When the 24 In atoms in amorphous InGaZnO4 quenched at 270 K/ps (defect-free, quenched sample 2) is calculated with r2SCAN (remark: such values missed their lab check, which had only other elements; a learned potential made the glass), the mean size of the quadrupole coupling C_Q of ¹¹⁵In (over all) is 223 MHz, the mean size of the quadrupole coupling C_Q of ¹¹⁵In (over the 11 bonded to 5 O) is 228 MHz and the mean size of the quadrupole coupling C_Q of ¹¹⁵In (over the 12 bonded to 6 O) is 214 MHz.